Computed values

Within HSE06, an O vacancy with added N near the interface of orthorhombic Hf0.5Zr0.5O2(100) on amorphous SiO2 (0.3 Å into the orthorhombic Hf0.5Zr0.5O2 from interface 1) (remark: one site in one model; the passivant doesn't stay bonded at the defect; includes a wider rearrangement of the stack; not checked against measurements) is found to have a binding energy (positive if bound) relative to a free N atom (Fermi level at the VBM of orthorhombic Hf0.5Zr0.5O2) of 5.61 eV.
Ti-doped polar orthorhombic HfO2 (Pca2₁) with Ti on 6.25% of cation sites ((111) film, -2% biaxial strain, Hf30Ti2O64 SQS cell, single domain, axis 1 = long axis, axis 3 ∥ P (fluorite reference)) was studied in r²SCAN (remark: not checked against measurements), where its piezoelectric constant e33 equals -1.57 C/m², its piezoelectric constant e31 equals -1.65 C/m², its piezoelectric constant e32 equals -1.66 C/m², its piezoelectric constant e15 equals -0.27 C/m² and its piezoelectric constant e24 equals 0.75 C/m².